Computed values

At the r2SCAN+rVV10 level, As2CCa5 in Pbam, No. 55 shows a theoretical band gap of 0.1 eV.
At the DFT (PBEsol) level, CaFeN in P42/mmc, No. 131 shows a theoretical band gap of 0.0 eV.
At the r2SCAN+rVV10 level, In2SbTe5 in C2/m shows a volume of 35 Å³/atom.
According to DFT (r2SCAN), InOTi in C2, No. 5 has a formation energy of -1.8 eV/atom.
According to DFT (r2SCAN), KPtRb in P63/mmc, No. 194 has a formation energy of 0.0 eV/atom.
According to DFT (r2SCAN), Mg2MnN4Ru in C2/m, No. 12 has a theoretical band gap of 0.0 eV.
At the hybrid DFT (HSE06) level, MnN2W in P63/mmc, No. 194 shows a theoretical least direct gap of 1.69 eV.
At the DFT (r2SCAN) level, NbSi2Zr in P-1, No. 2 shows a formation energy of -0.7 eV/atom.